Calculated properties

Task: estimate the r²SCAN ΔSCF on r²SCAN+rVV10 geometries result for a W atom (in C12H31N4W; bonded to 4 N, and to O of the surface) of reacted W(NtBu)2(NMe2)2 (turned into C12H31N4W (with H from the slab, on O)) on (0001)-oriented crystalline SiO2 (α-quartz) with 9.7 geminal surface hydroxyls per nm² (coverage 0.70 per nm²) (remark: not checked against measurements; other products may be lower; less sure for a transition metal in a compound).
Answer: core-level W 4f7/2 binding-energy shift (relative to W bonded to 4 N in gaseous W(NtBu)2(NMe2)2) 0.51 eV, initial-state part of the W 4f7/2 shift (relative to W bonded to 4 N in gaseous W(NtBu)2(NMe2)2) 1.10 eV and final-state (screening) part of the W 4f7/2 shift (relative to W bonded to 4 N in gaseous W(NtBu)2(NMe2)2) -0.59 eV

Task: estimate the r²SCAN ΔSCF on r²SCAN+rVV10 geometries result for a W atom (in C10H24N3W; bonded to 3 N, and to Ru of the surface) of reacted W(NtBu)2(NMe2)2 (split into C10H24N3W (on Ru) and C2H6N (on Ru)) on clean Ru(0001) surface (coverage 0.63 per nm²) (remark: not checked against measurements; other products may be lower; less sure for a transition metal in a compound).
Answer: core-level W 4f7/2 binding-energy shift (relative to W bonded to 4 N in gaseous W(NtBu)2(NMe2)2, after adding the adsorbate-free surface's work function) -1.01 eV, initial-state part of the W 4f7/2 shift (relative to W bonded to 4 N in gaseous W(NtBu)2(NMe2)2, after adding the adsorbate-free surface's work function) 1.54 eV and final-state (screening) part of the W 4f7/2 shift (relative to W bonded to 4 N in gaseous W(NtBu)2(NMe2)2, after adding the adsorbate-free surface's work function) -2.55 eV

Task: estimate the RPBE ΔSCF on r²SCAN+rVV10 geometries result for a W atom (in Cl3OW; bonded to O and 3 Cl, and to 2 Ru and Al of the surface) of reacted WOCl4 (split into Cl3OW (on Al and Ru) and Cl (on Al and Ru)) on pristine RuAl(110) (coverage 1.00 per nm²) (remark: not checked against measurements; other products may be lower; less sure for a transition metal in a compound).
Answer: W 4f7/2 binding energy shift vs. gaseous WOCl4 (reference W bonded to O and 4 Cl) after adding the work function of the surface without the adsorbate -5.00 eV

Task: estimate the PBEsol ΔSCF on r²SCAN+rVV10 geometries result for a surface W atom (bonded to 3 N; 0.3 Å below the surface's top heavy atom; one of 8 alike) of bare tetragonal W2N(001), of the β-Mo2N type (remark: its lab check passed, but had no case like this; the surface is metastable, as it has a lower form).
Answer: W 4f7/2 binding energy shift relative to the substrate peak -0.05 eV